Calculated properties

compound  symmetry  functional  remark  result
NbAl5  Amm2  PET-OMAD-S (machine-learned potential)  -  mean atomic volume 16.2 A^3/atom
Lu2N  R-3m  HSEsol  without LO-TO splitting  highest-frequency Γ mode without LO–TO splitting 428 cm^-1
IrAgCuAl  F-43m  r2SCAN meta-GGA  -  density of states within about 0.2 eV of the Fermi energy 0.337 states/eV per atom; ⟨v_F⟩ 7.840 10⁵ m/s
MgAgInSi  Cm  PBEsol+D3  -  density of states within about 0.2 eV of the Fermi energy 0.336 states/eV per atom; ⟨v_F⟩ 5.909 10⁵ m/s
Mn2PtGe  P4/mmm  HSE03  -  calculated VBM–CBM gap 0.00 eV
AuPd4  I4/mmm  EAM (force field)  -  softest optical mode frequency at q = 0 (negative if unstable) 91.02 cm^-1
Ti2GaC  R3m  PET-OMat-S (machine-learned potential)  -  isotropic shear modulus μ (Hill approximation) 89.64 GPa; VRH Young's modulus 219.5 GPa; elastic modulus C11 270.8 GPa; elastic modulus C12 70.17 GPa; elastic modulus C13 68.74 GPa; elastic modulus C33 239.2 GPa
ordered ZnSiP0.5Sb1.5  C2  MACE-MPA-0 (machine-learned potential)  -  mean atomic volume 25.7 A^3/atom